{"formula": "Mg3SSeTe", "sg": "Imm2", "xc": "DFT-PBEsol", "energy of formation [eV per atom]": -1.1}
{"formula": "trigonal HfNbCN", "sg": "P3m1", "case": "(11-20) surface, 6.2 Å film", "xc": "DFT-PBE", "remark": "doubtful: it includes the strain energy of another functional's geometry", "surface energy [J/m²]": 3.1}